First-principles data

| compound | theory | remark | DH_298 (bond dissociation enthalpy) [kJ/mol] |
|---|---|---|---|
| gas-phase reaction SnH3(NHMe) → SnH3 + NHMe | CCSD(T)//PBE0-D3(BJ) | not checked against measurements | 279.4 |